Task: estimate the r²SCAN ΔSCF on r²SCAN+rVV10 geometries result for a surface Si atom (bonded to 3 Si, and to Cl of the adsorbate; 0.3 Å below the adsorbate-free surface's top heavy atom) beside reacted ClF3 (split into Cl (on Si) and 3 × F (on Si)) on bare (100)-oriented silicon surface with asymmetric dimers in a primitive (2×2) pattern (adsorbed at an areal density of 0.85/nm²) (remark: other products may be lower).
Answer: core-level Si 2p3/2 binding energy (from the vacuum level of the adsorbate-free surface, calibrated to one measured line) 105.07 eV, core-level Si 2p3/2 binding-energy shift (relative to the substrate's own line) 0.83 eV, initial-state part of the Si 2p3/2 shift (relative to the substrate's own line) 0.57 eV and final-state (screening) part of the Si 2p3/2 shift (relative to the substrate's own line) 0.26 eV